DFT results

[r2SCAN] Ti5Au2Si2 (space group Cmce): cell volume per atom = 16.4 Å^3/atom
[r2SCAN] Sr2CuAu4Si3 (space group P-4m2): cell volume per atom = 19.8 Å^3/atom
[r2SCAN] ScAu6Zn8 (space group R-3): cell volume per atom = 17.7 Å^3/atom
[r2SCAN] YRh4Ga3 (space group R-3m): cell volume per atom = 15.1 Å^3/atom
[r2SCAN] GdYCu2O2Se2 (space group P4mm): cell volume per atom = 16.5 Å^3/atom
[r2SCAN] TaRu3 (space group Pnma): cell volume per atom = 14.6 Å^3/atom
[r2SCAN] Ni3Cu (space group P-6m2): cell volume per atom = 10.8 Å^3/atom
[r2SCAN] CaLa5Ga6 (space group Cmmm): cell volume per atom = 26.4 Å^3/atom
[r2SCAN] Ag3TiS4 (space group I-42m): cell volume per atom = 22.8 Å^3/atom
[r²SCAN+rVV10] LiIn4Cl5 (space group I4/m): cell volume per atom = 26.1 Å^3/atom
[r2SCAN] Fe3Pt2 (space group P4/mmm): cell volume per atom = 13.5 Å^3/atom
[r2SCAN] CaFeNb2N4 (space group Cmcm): cell volume per atom = 11.3 Å^3/atom
[r²SCAN+U+rVV10] ordered Cs1.5K0.5MnBr4 (space group P-3m1): cell volume per atom = 39.0 Å^3/atom
[r2SCAN] Sr2Ca (space group I4/mmm): cell volume per atom = 52.1 Å^3/atom
[r2SCAN] Sc3MgGa (space group Cmcm): cell volume per atom = 21.4 Å^3/atom
[r²SCAN+rVV10] C10H22O2 (space group P21/c): cell volume per atom = 7.1 Å^3/atom